Simulation summary

According to r2SCAN, Sc2Ti11Mo8Pt3B24 (space group Pmmm) has a total magnetic moment per atom of 0.00 μB per atom. At the r2SCAN level, a La₂Ni₂Zn(001) slab (space group Immm, No. 71) (no spin) shows a WF of 2.30 eV. At the an optimally tuned hybrid (PBE-based) level, InAsO₄ (space group Cmcm, No. 63) shows an optimally tuned αSR of 28.2 % and a Wannier spread Ω of the orbital used for tuning of 0.84 Å². According to HSE06, Pb₁₈PtZr₅Ti₁₂O₅₄ (space group Pm, No. 6) has a calculated band gap with SOC of 3.31 eV. At the HSEsol level, Cu₁₆CdBe₇SnSi₇Te₃₂ (space group P4̄2m, No. 111) shows a total magnetic moment per atom of 0.00 μB per atom. According to r2SCAN, Dy₁₂TiSi₁₁O₄₁ (space group Cm, No. 8) has an ε_elec from r2SCAN of 3.22. At the r2SCAN level, ScHf2In2N2 (space group P-3m1) (no spin) shows a bulk elastic modulus of 140 GPa. At the r2SCAN+rVV10 level, a BaSb₃(001) slab (space group C2/m, No. 12) shows an E_surf of 0.45 J/m². According to r2SCAN+rVV10, GdBi₁₇Sb₆TeSe₃₅ (space group Pm, No. 6) has a crystallographic density Dx of 6.90 g/cc, an energy relative to competing phases of 30 meV per atom and a cohesive energy Ec of 3.13 eV per atom. At the HSE06 level, BiVWO₇ (space group P1̄, No. 2) shows a calculated band gap Eg of 0.07 eV. According to HSE06+D3, Li4MgAs2 (space group R-3m) has a calculated smallest direct gap of 1.89 eV, a calculated band gap with SOC of 0.96 eV, a crystallographic density Dx of 3.23 g/cc and an energy relative to competing phases of 45 meV per atom. According to PBEsol, Cu₅As₂ (space group R3̄m, No. 166) has a total magnetic moment per atom of 0.00 μB per atom. At the r2SCANh level, BiMg16As7N24 (space group Pm) shows a calculated band gap with SOC of 3.22 eV, a crystallographic density Dx of 4.15 g/cc and an energy relative to competing phases of 54 meV per atom. According to r2SCAN, ZnGa₂GeAsP₃ (space group Cmc2₁, No. 36) has an ε_static (point-charge screening) of 12.3. According to HSE06, Mg₃Co₂F₁₂ (space group P4̄2₁m, No. 113) has a calculated band gap Eg of 4.33 eV. At the r2SCAN+rVV10 level, the (110) surface of Cs2C2O4 (space group P21/c) shows an E_surf of 0.35 J/m². According to r2SCAN, the (111) surface of Rh8CdZn7Sb8 (space group Fm-3m) (remark: on the Zn side of (111), next to Rh and Zn) has a DFT-r2SCAN energy of side-by-side H₂ dissociation products of -0.43 eV. According to r2SCAN, Mg₃NiNb₂O₉ (space group P321, No. 150) has a crystallographic density Dx of 4.79 g/cc, an energy relative to competing phases of 12 meV per atom and a cohesive energy Ec of 5.96 eV per atom. According to HSE06, B2O3 (space group P-6) has a calculated band gap Eg of 7.53 eV. Experiment gives B2O3 (phase not stated) a band gap of 9.0 eV. At the r2SCAN level, ZrCoGa2Al3 (space group Cmmm) shows a calculated band gap Eg of 0.00 eV. At the r2SCAN level, Sr₁₆AcBi₈Sc₇O₄₈ (space group P1̄, No. 2) shows a crystallographic density Dx of 6.43 g/cc, an energy relative to competing phases of 17 meV per atom and a cohesive energy Ec of 5.33 eV per atom. According to r2SCAN, NaMg15Hf15VB64 (space group P6/mmm) has an enthalpy of formation of -0.57 eV per atom. According to r2SCAN, the (101) surface of Ni3GaAlSi4 (space group Imm2) (no spin) has an E_surf of 1.44 J/m². At the r2SCAN+U level, perovskite SmNiO₃ (space group Pnma, No. 62) (remark: 4f moments left out) shows a max. atomic moment of 1.44 Bohr magnetons, a net magnetization of 0.21 T and an energy change from FM to the most stable non-FM ordering of 34 meV per magnetic atom. According to HSE06, CsCuZrSe₃ (space group Cmcm, No. 63) has a calculated band gap Eg of 1.01 eV. According to r2SCAN, an orthorhombic perovskite SrZrO₃(100) slab (space group Pnma, No. 62) has a ΔE_ads of undissociated H₂ at the r²SCAN level of -0.12 eV. At the r2SCAN level, a neutral nitrogen monovacancy in NdMoN₃ (space group R3c, No. 161) (N-rich) shows a ΔEf of 1.24 eV. At the HSE06 level, Tl₂GeO₃ (space group C2/c, No. 15) shows a calculated band gap Eg of 2.64 eV. According to HSE06+D3, In₂(NH₂)S₂F (space group C2/m, No. 12) has a calculated smallest direct gap of 1.91 eV, a calculated band gap with SOC of 1.91 eV, a crystallographic density Dx of 4.65 g/cc and an energy relative to competing phases of 99 meV per atom. At the r2SCAN level, ZnPt₃O₆ (space group Cmmm, No. 65) shows a total magnetic moment per atom of 0.00 μB per atom. At the r2SCAN level, a Ti₄Tc₄Si₇(001) slab (space group I4/mmm, No. 139) shows a WF of 3.92 eV. According to r2SCAN, BaCo₂Al₉ (space group P6/mmm, No. 191) has a modulus of rigidity (G) of 70 GPa and a Young's modulus of 166 GPa.